DFT results

PbCd2Se2Te in P3m1, trigonal; DFT-PBEsol; electronic DOS in a window of about ±0.2 eV centered on the Fermi energy: 0.091 states/eV per atom
ordered HfIrCoGa0.5Al0.5 in P-4m2, tetragonal, -2.4% isotropic strain within the (001) plane; DFT-PBEsol; electronic DOS in a window of about ±0.2 eV centered on the Fermi energy: 0.576 states/eV per atom; spin polarization ratio near the Fermi energy: 14.98 %; maximum local spin moment: 0.267 μB; energy relative to the unstrained structure: 8.665 meV/atom; mean in-plane stress σ∥ (positive = tensile): 1.705 GPa
copper gallium telluride (CuGaTe2) in Pm, monoclinic, under biaxial strain of +1.6% in the (001) plane, other dimensions fixed; DFT (LDA); electronic DOS in a window of about ±0.2 eV centered on the Fermi energy: 0.038 states/eV per atom
intermetallic CoFe2Zn in P4mm, tetragonal; PBEsol+SOC; electronic DOS in a window of about ±0.2 eV centered on the Fermi energy: 0.995 states/eV per atom; maximum local spin moment: 2.471 μB; maximum magnitude of the site-projected orbital moment: 0.080 μB
In2AlBSb4 in Amm2, orthorhombic; DFT-r2SCAN; electronic DOS in a window of about ±0.2 eV centered on the Fermi energy: 0.044 states/eV per atom
TiMoS2Se2 in P3m1, trigonal, +3% [11-20] uniaxial strain; DFT (LDA); electronic DOS in a window of about ±0.2 eV centered on the Fermi energy: 0.298 states/eV per atom; energy relative to the unstrained structure: 7.599 meV/atom; uniaxial normal stress (compression negative): 4.274 GPa
MAX-phase Ti2GaN, +1.5% [0001] uniaxial strain; r2SCAN+D3(BJ); electronic DOS in a window of about ±0.2 eV centered on the Fermi energy: 0.391 states/eV per atom; energy relative to the unstrained structure: 2.280 meV/atom; uniaxial normal stress (compression negative): 3.885 GPa
intermetallic CoRu2Fe in P4/mmm, tetragonal; DFT (LDA); electronic DOS in a window of about ±0.2 eV centered on the Fermi energy: 1.263 states/eV per atom; Fermi-surface average of vF: 3.881 10⁵ m/s; maximum local spin moment: 0.172 μB
barium indium antimonide (BaIn4Sb2) in C2/m, monoclinic; DFT-HSE06; electronic DOS in a window of about ±0.2 eV centered on the Fermi energy: 0.234 states/eV per atom
MgAgPt3Si in R3m; DFT-PBEsol; electronic DOS in a window of about ±0.2 eV centered on the Fermi energy: 0.283 states/eV per atom
intermetallic NbPt3 in I4/mmm, tetragonal; revTPSS; electronic DOS in a window of about ±0.2 eV centered on the Fermi energy: 0.511 states/eV per atom; Fermi-surface average of vF: 4.649 10⁵ m/s
Ti3MoAl2 in P4/mmm, at 8 GPa; TM; electronic DOS in a window of about ±0.2 eV centered on the Fermi energy: 0.644 states/eV per atom
ZrNbSe2Te2 in P-3m1; DFT-r2SCAN; electronic DOS in a window of about ±0.2 eV centered on the Fermi energy: 0.599 states/eV per atom
Cu3Au-type ScIr3, pressurized to 2 GPa; DFT (LDA); electronic DOS in a window of about ±0.2 eV centered on the Fermi energy: 0.980 states/eV per atom; Fermi-surface average of vF: 4.211 10⁵ m/s; Voigt–Reuss–Hill shear modulus: 138.9 GPa; VRH Young's modulus: 360.8 GPa; elastic modulus C11: 405.8 GPa; elastic modulus C12: 244.4 GPa
intermetallic WCo7 in I4/mmm, tetragonal; DFT-r2SCAN; electronic DOS in a window of about ±0.2 eV centered on the Fermi energy: 0.938 states/eV per atom; spin polarization ratio near the Fermi energy: -43.70 %; maximum local spin moment: 2.030 μB
nickel germanide (NiGe) in Pm-3m, cubic; DFT-PBEsol; electronic DOS in a window of about ±0.2 eV centered on the Fermi energy: 0.491 states/eV per atom; Fermi-surface average of vF: 6.434 10⁵ m/s; Voigt–Reuss–Hill shear modulus: 16.54 GPa; VRH Young's modulus: 47.91 GPa; Poisson's ratio (Voigt–Reuss–Hill average): 0.448; longitudinal sound velocity vl (polycrystalline): 4.513 km/s